compound & symmetry & theory & result \\
\hline
Ga4PtRh & I41/amd & r2SCAN meta-GGA & n(Ga 4p) per atom summed over filled states 1.9; normalized first moment of the occupied Ga 4p projected density of states about EF -3.91 eV \\
AlPtRh & Pnma & r2SCAN meta-GGA & n(Rh 4d) per atom summed over filled states 8.4; normalized first moment of the occupied Rh 4d projected density of states about EF -2.55 eV; n(Pt 5d) per atom summed over filled states 9.0; normalized first moment of the occupied Pt 5d projected density of states about EF -3.86 eV; n(Al 3p) per atom summed over filled states 2.1; normalized first moment of the occupied Al 3p projected density of states about EF -4.40 eV \\
Ga6Y & P4/nbm & r2SCAN meta-GGA & n(Y 4d) per atom summed over filled states 2.1; normalized first moment of the occupied Y 4d projected density of states about EF -2.56 eV; n(Ga 4s) per atom summed over filled states 1.0; normalized first moment of the occupied Ga 4s projected density of states about EF -6.57 eV; n(Ga 4p) per atom summed over filled states 2.0; normalized first moment of the occupied Ga 4p projected density of states about EF -3.91 eV \\
InFe8Ti3 & R3m & r2SCAN meta-GGA & n(Ti 3d) per atom summed over filled states 2.9; normalized first moment of the occupied Ti 3d projected density of states about EF -1.92 eV; n(Fe 3d) per atom summed over filled states 6.8; normalized first moment of the occupied Fe 3d projected density of states about EF -2.55 eV; n(In 5s) per atom summed over filled states 1.3; normalized first moment of the occupied In 5s projected density of states about EF -6.74 eV \\
CaAcRhZn & Amm2 & r2SCAN meta-GGA & n(Zn 3d) per atom summed over filled states 10; normalized first moment of the occupied Zn 3d projected density of states about EF -7.34 eV \\
BaCoAs2O8 & R-3 & r²SCAN+U & n(Ba 5p) per atom summed over filled states 6.0; occupied Ba 5p band center relative to the valence band maximum -10.24 eV; n(Co 3d) per atom summed over filled states 6.9; occupied Co 3d band center relative to the valence band maximum -3.58 eV; n(As 4s) per atom summed over filled states 0.5; occupied As 4s band center relative to the valence band maximum -8.43 eV \\
Na3Ni3AsO8 & P-1 & r²SCAN+U & n(Ni 3d) per atom summed over filled states 8.1; occupied Ni 3d band center relative to the valence band maximum -3.43 eV; n(As 4s) per atom summed over filled states 0.7; occupied As 4s band center relative to the valence band maximum -9.74 eV; n(As 4p) per atom summed over filled states 1.1; occupied As 4p band center relative to the valence band maximum -6.03 eV \\
ZnPt4Ba2As3 & P-4m2 & r2SCAN meta-GGA & n(Ba 5p) per atom summed over filled states 6.0; normalized first moment of the occupied Ba 5p projected density of states about EF -13.26 eV; n(Pt 5d) per atom summed over filled states 9.1; normalized first moment of the occupied Pt 5d projected density of states about EF -3.39 eV; n(Zn 3d) per atom summed over filled states 10; normalized first moment of the occupied Zn 3d projected density of states about EF -7.56 eV \\
SrZr3N4 & R-3m & r2SCAN meta-GGA & n(Zr 4d) per atom summed over filled states 2.3; normalized first moment of the occupied Zr 4d projected density of states about EF -4.27 eV; n(N 2p) per atom summed over filled states 4.3; normalized first moment of the occupied N 2p projected density of states about EF -4.41 eV \\
thallium(I) formate & Pnna & r2SCAN meta-GGA & n(Tl 6s) per atom summed over filled states 1.9; occupied Tl 6s band center relative to the valence band maximum -2.83 eV; n(Tl 6p) per atom summed over filled states 0.6; occupied Tl 6p band center relative to the valence band maximum -3.07 eV; n(H 1s) per atom summed over filled states 0.8; occupied H 1s band center relative to the valence band maximum -6.03 eV \\
Cr4Cu2CaBa4F28 & C2 & r²SCAN+U & n(Ba 5p) per atom summed over filled states 6.0; occupied Ba 5p band center relative to the valence band maximum -10.45 eV; n(Cu 3d) per atom summed over filled states 9.1; occupied Cu 3d band center relative to the valence band maximum -3.21 eV; n(Cr 3d) per atom summed over filled states 3.8; occupied Cr 3d band center relative to the valence band maximum -3.09 eV \\
InBe2RbF8 & C2/m & r2SCAN meta-GGA & n(Rb 4p) per atom summed over filled states 6.0; occupied Rb 4p band center relative to the valence band maximum -6.28 eV; n(In 5s) per atom summed over filled states 0.4; occupied In 5s band center relative to the valence band maximum -5.31 eV; n(In 5p) per atom summed over filled states 0.5; occupied In 5p band center relative to the valence band maximum -3.58 eV \\